Computed values

Calculations on Ga2AlPSb2 (P3m1) (+2% biaxial strain in the (10-10) plane, other dimensions held) with SCAN yield a D(E) averaged from about 0.2 eV below to about 0.2 eV above EF of 0.038 states/eV per atom.
Calculations on La4SnP (P4/mmm) with MS2 yield a D(E) averaged from about 0.2 eV below to about 0.2 eV above EF of 0.884 states/eV per atom.
With BEEF-vdW, we obtain for MnIr2 (Cmmm, No. 65) (+3.6% uniaxial strain along [010], other dimensions held) a D(E) averaged from about 0.2 eV below to about 0.2 eV above EF of 1.045 states/eV per atom, a spin polarization ratio near the Fermi energy of 55.10 %, a highest spin magnetic moment among all atomic sites of 3.047 μB, an energy difference ΔE with respect to the unstrained lattice of 19.63 meV per atom and a σ_uniaxial (tensile > 0) of 12.10 GPa.
With HSE06, we obtain for MgCdInBi (Pmmm, No. 47) a D(E) averaged from about 0.2 eV below to about 0.2 eV above EF of 0.326 states/eV per atom and an average Fermi velocity of 10.42 10⁵ m/s.
Calculations on Au3Ag2 (C2/m, No. 12) (+2.4% biaxial strain in the (001) plane, other dimensions held) with LDA yield a D(E) averaged from about 0.2 eV below to about 0.2 eV above EF of 0.265 states/eV per atom.
With HSE06, we obtain for MoCo2 (Cmcm, No. 63) (at 20 GPa) a D(E) averaged from about 0.2 eV below to about 0.2 eV above EF of 0.554 states/eV per atom.
Calculations on TaNi2In (Fm-3m, No. 225) with r2SCAN+rVV10 yield a D(E) averaged from about 0.2 eV below to about 0.2 eV above EF of 0.541 states/eV per atom and an average Fermi velocity of 4.000 10⁵ m/s.
Calculations on MgFeNi2C (P4/mmm, No. 123) (-1.5% uniaxial strain along [100]) with MS-PBEl yield a D(E) averaged from about 0.2 eV below to about 0.2 eV above EF of 0.630 states/eV per atom, a spin polarization ratio near the Fermi energy of 42.01 % and a highest spin magnetic moment among all atomic sites of 1.824 μB.
Calculations on TiRu5 (Cmmm, No. 65) with r2SCAN+SOC yield a D(E) averaged from about 0.2 eV below to about 0.2 eV above EF of 0.988 states/eV per atom.
With r²SCAN, we obtain for TaRu5 (Cmmm, No. 65) a D(E) averaged from about 0.2 eV below to about 0.2 eV above EF of 0.945 states/eV per atom.
With vdW-DF2, we obtain for Zr2NbIr2 (Immm, No. 71) (remark: doubtful: the average over energy may be far from the value at the Fermi level itself, and can even change the other way) a D(E) averaged from about 0.2 eV below to about 0.2 eV above EF of 0.975 states/eV per atom.
Calculations on Ni3GaSi2 (P6/mmm) with r²SCAN yield a D(E) averaged from about 0.2 eV below to about 0.2 eV above EF of 0.336 states/eV per atom, an intraband plasma frequency ωp (isotropic average) of 5.020 eV, an ωp (basal plane) of 3.469 eV, an ωp ∥ c of 7.178 eV, a ρ0λ averaged over transport directions of 13.78 10⁻¹⁶ Ω m² and a ρ0λ within the basal plane of 21.48 10⁻¹⁶ Ω m².
Calculations on hexagonal close-packed Ti (+1% uniaxial strain along [11-20], other dimensions held) with TM yield a D(E) averaged from about 0.2 eV below to about 0.2 eV above EF of 1.044 states/eV per atom, an average Fermi velocity of 2.849 10⁵ m/s, an energy difference ΔE with respect to the unstrained lattice of 0.349 meV per atom and a σ_uniaxial (tensile > 0) of 1.939 GPa.
Calculations on Mo2IrNi (Cmmm) with LDA yield a D(E) averaged from about 0.2 eV below to about 0.2 eV above EF of 0.832 states/eV per atom and an average Fermi velocity of 3.930 10⁵ m/s.
Calculations on Ti2WNi (P4/mmm) with PBEsol yield a D(E) averaged from about 0.2 eV below to about 0.2 eV above EF of 0.918 states/eV per atom, an average Fermi velocity of 3.281 10⁵ m/s, a Hill shear modulus of 61.59 GPa, a Hill-averaged Young's modulus of 166.3 GPa, a C11 of 259.3 GPa and a C12 of 179.6 GPa.
Calculations on TaGeSe2 (P-6m2, No. 187) with HISS yield a D(E) averaged from about 0.2 eV below to about 0.2 eV above EF of 0.370 states/eV per atom, an average Fermi velocity of 5.113 10⁵ m/s, a Hill shear modulus of 35.50 GPa, a Hill-averaged Young's modulus of 91.76 GPa, a C11 of 150.7 GPa and a C12 of 35.94 GPa.
Calculations on Mo6PtAg (Pm-3, No. 200) with LDA yield a D(E) averaged from about 0.2 eV below to about 0.2 eV above EF of 0.793 states/eV per atom.
Calculations on Cu2Sb-type MnAlGe (P4/nmm, No. 129) (+2% uniaxial strain along [001], other dimensions held) with PBEsol yield a D(E) averaged from about 0.2 eV below to about 0.2 eV above EF of 0.546 states/eV per atom, a highest spin magnetic moment among all atomic sites of 1.943 μB and an energy difference ΔE with respect to the unstrained lattice of 4.528 meV per atom. As measured, unstrained MnAlGe (Cu2Sb type, P4/nmm) has an ordered moment of 1.7 μB (for Mn, M(I) site).
Calculations on Ru2AgCu3 (Amm2) with r²SCAN yield a D(E) averaged from about 0.2 eV below to about 0.2 eV above EF of 1.128 states/eV per atom.
With WC, we obtain for W2B (I4/mcm, No. 140) a D(E) averaged from about 0.2 eV below to about 0.2 eV above EF of 0.580 states/eV per atom.
Calculations on V4WRu (Cmmm, No. 65) with LDA yield a D(E) averaged from about 0.2 eV below to about 0.2 eV above EF of 0.515 states/eV per atom.
Calculations on BaAl2H2 (P-3m1, No. 164) with PBEsol+D3(BJ) yield a D(E) averaged from about 0.2 eV below to about 0.2 eV above EF of 0.056 states/eV per atom.
With r²SCAN, we obtain for Pt5In (P-62m, No. 189) (+0.8% biaxial strain in the (0001) plane) a D(E) averaged from about 0.2 eV below to about 0.2 eV above EF of 1.021 states/eV per atom, an energy difference ΔE with respect to the unstrained lattice of 1.511 meV per atom and an average in-plane stress (σxx + σyy)/2 (tensile > 0) of 1.914 GPa.
With HISS, we obtain for Ti2RuMoN2 (Imm2) a D(E) averaged from about 0.2 eV below to about 0.2 eV above EF of 0.226 states/eV per atom.
With HSE06, we obtain for PtRuCuAl (P42/mmc) (on the lattice of PtAgCuAl) a D(E) averaged from about 0.2 eV below to about 0.2 eV above EF of 0.862 states/eV per atom.
With TPSS, we obtain for ZrNbRe2 (P4/mmm) (+1.12% shear strain between [100] and [001]) a D(E) averaged from about 0.2 eV below to about 0.2 eV above EF of 0.599 states/eV per atom and an average Fermi velocity of 5.377 10⁵ m/s.
With rVV10, we obtain for ordered TiS0.5SeTe0.5 (P3m1, No. 156) a D(E) averaged from about 0.2 eV below to about 0.2 eV above EF of 0.412 states/eV per atom, a Hill shear modulus of 20.85 GPa, a Hill-averaged Young's modulus of 52.53 GPa, a C11 of 99.08 GPa, a C12 of 26.50 GPa and a C13 of 15.50 GPa.
With PBEsol, we obtain for ZrCuSiP (P4/nmm, No. 129) a D(E) averaged from about 0.2 eV below to about 0.2 eV above EF of 0.168 states/eV per atom.
With v2-sregTM, we obtain for Sc2CoIn (P4/mmm, No. 123) (-1% biaxial strain in the (100) plane) a D(E) averaged from about 0.2 eV below to about 0.2 eV above EF of 0.452 states/eV per atom, an average Fermi velocity of 4.484 10⁵ m/s, a spin polarization ratio near the Fermi energy of 8.09 % and a highest spin magnetic moment among all atomic sites of 1.290 μB.
Calculations on NiAs-type AuSn (-0.5% uniaxial strain along [11-20]) with r²SCAN yield a D(E) averaged from about 0.2 eV below to about 0.2 eV above EF of 0.310 states/eV per atom, an average Fermi velocity of 11.88 10⁵ m/s, an intraband plasma frequency ωp (isotropic average) of 7.396 eV and a ρ0λ averaged over transport directions of 11.27 10⁻¹⁶ Ω m².
With rev-vdW-DF2, we obtain for Nb4W (I4/m, No. 87) (+0.75% biaxial strain in the (001) plane) a D(E) averaged from about 0.2 eV below to about 0.2 eV above EF of 1.160 states/eV per atom, an energy difference ΔE with respect to the unstrained lattice of 1.548 meV per atom and an average in-plane stress (σxx + σyy)/2 (tensile > 0) of 1.681 GPa.
With rMS-RPBEl, we obtain for LaNiPdAs2 (I-4m2, No. 119) a D(E) averaged from about 0.2 eV below to about 0.2 eV above EF of 0.383 states/eV per atom.